- Ba2ZnN2 (I4/mmm): PBEsol mean electron mass 0.88 m_e
- rocksalt CaSe, +0.75% uniaxial strain along [001]: PBEsol (remark: doubtful) mean electron mass 0.37 m_e
- beta-cristobalite SiO2 (I-42d), +2% biaxial strain in the (001) plane, other dimensions held: LDA mean electron mass 0.56 m_e; vs measured: SiO2 (amorphous): electron mass = 0.5 m_e (film, tunnelling effective mass, thermally grown thin oxide, Fowler-Nordheim tunnelling)
- alpha-NaFeO2-type KBiS2, on the lattice of TlBiS2: r2SCAN mean electron mass 0.27 m_e
- cubic Na2Te (Fm-3m), at 4 GPa: r2SCAN+D3(BJ) mean electron mass 0.24 m_e
- CuAu-ordered GaAlN2: PBE mean electron mass 0.23 m_e
- rhombohedral KO3Br (R3m), +3.6% biaxial strain in the (0001) plane, other dimensions held: r2SCAN mean electron mass 0.74 m_e
- rhombohedral MgGeN2 (R-3m), +3% biaxial strain in the (0001) plane: PBE mean electron mass 0.40 m_e
- trigonal ScInN2 (P3m1): PBE mean electron mass 0.21 m_e
- tetragonal Pb2MoWO8 (I-4): PBEsol mean electron mass 1.08 m_e
- SiS2 (P3221): PBEsol mean electron mass 0.52 m_e
- tetragonal RbKF2 (P4/mmm): rSCAN mean electron mass 0.51 m_e